Simulation summary

ordered RuGe<sub>0.25</sub>Si<sub>0.75</sub> (space group R3); DFT (LDA); formation energy: -0.6 eV/atom
GeHfO<sub>8</sub>TiZr (space group I-4); DFT-PBE; V/N: 11 A^3/atom
Lu<sub>2</sub>Mg<sub>9</sub>Sc (space group P-3m1); PW91 (remark: doubtful: it includes the strain energy of another functional's geometry); formation energy: 0.0 eV/atom
ordered Hf<sub>0.8</sub>Zr<sub>0.2</sub>N (space group R-3m), -0.5% (0001) biaxial strain; DFT-PBEsol; density of states within about 0.2 eV of the Fermi energy: 0.314 states/eV per atom; E(ε) − E(0): 0.882 meV per atom; half-trace of the in-plane stress tensor (compression negative): -2.419 GPa
full-Heusler AlMnNi<sub>2</sub>, +3% strain applied along the [001] axis; DFT-PBEsol; theoretical density: 7.093 g/cm³; mean NN distance: 2.476 angstrom; shortest Al–X distance (X in the first shell): 2.476 angstrom; longest center-to-vertex distance in the Al coordination polyhedron: 2.476 angstrom; mean strain normal to the load axis: -1.383 %
AgCu<sub>2</sub>Ni (space group F-43m), at 10 GPa; LDA (VWN); density of states within about 0.2 eV of the Fermi energy: 0.428 states/eV per atom; Fermi velocity averaged over the Fermi surface: 6.088 10⁵ m/s
Al<sub>3</sub>As<sub>2</sub>P (space group Imm2); MACE-MPA-0 (machine-learned potential); formation energy: -0.5 eV/atom
CdPbTe<sub>2</sub> (space group P4/mmm); WC; calculated energy band gap: 0.0 eV
FeNi<sub>6</sub>Pt (space group P4/mmm), +1% strain applied along the [110] axis; DFT-PBE; lattice constant a: 3.627 angstrom; cell length c: 7.128 angstrom; theoretical density: 10.68 g/cm³; mean NN distance: 2.504 angstrom; shortest Fe–X distance (X in the first shell): 2.488 angstrom; longest center-to-vertex distance in the Fe coordination polyhedron: 2.577 angstrom
ordered ZnSe<sub>0.5</sub>Te<sub>0.5</sub> (space group Pmmm); DFT-PBE; Debye temperature Θ<sub>D</sub> from the average sound velocity: 271.3 K
GeMgO<sub>6</sub>Sc<sub>2</sub> (space group P2<sub>1</sub>/c), at 5 GPa; DFT-r2SCAN; harmonic mean of the directional hole effective masses: 1.266 m₀
In<sub>2</sub>N<sub>5</sub>Sc<sub>2</sub>Y (space group I4mm); DFT-HSE06; calculated energy band gap: 1.7 eV